monoclinic La1 O6 Sc1 Y2(010) surface [Cm], 5.6 Å film
functional: vdW-DF-C09
electron affinity: 1.09 eV

BeCd3S2Te2 [R3m], (11-20) surface, 10.5 Å film
functional: HSE12
electron affinity: 3.64 eV

monoclinic Mg2 O8 Si3(110) surface [C2/m], 14.2 Å film
functional: HSE06 hybrid DFT
electron affinity: 2.31 eV

monoclinic O2 Si1(001) surface [P2_1/c], 4.1 Å film
functional: r2SCAN+D3(BJ)-ATM
electron affinity: 2.27 eV
measured: O2 Si1 (phase not stated): electron affinity 0.9 eV

Ag1 B1 S2, film, in (100) orientation,, about 13 Å thick (on the ordered crystal's own axes)
functional: DFT-LDA
electron affinity: 4.43 eV

KLiPdCl6 [P312], (11-20) surface, 6.3 Å film
functional: r2SCAN meta-GGA
electron affinity: 5.35 eV

rhombohedral K1 S2 Sc1(11-20) surface [R-3m], 3.8 Å film
functional: DFT (PBEsol)
electron affinity: 2.62 eV

Bi2 Cs1 F7, film, in (100) orientation,, about 7 Å thick (on the ordered crystal's own axes), with Cl for the outermost F
functional: HSE06 hybrid DFT
electron affinity: 3.35 eV

orthorhombic Cd3 Hg1 Se4(110) surface [Pmn2_1], 11.3 Å film
functional: DFT-LDA
electron affinity: 4.92 eV

cubic Ca1 Na1 P1(110) surface [F-43m], 9.5 Å film
functional: DFT (PBEsol)
electron affinity: 2.53 eV

PbClBr [Pnma], (110) surface, 3.9 Å film
functional: HSEsol
electron affinity: 3.52 eV

triclinic Bi3 S2 Sb3 Te7 [P1], freestanding sheet, 1 layer
functional: mTASK
remark: doubtful
electron affinity: 3.63 eV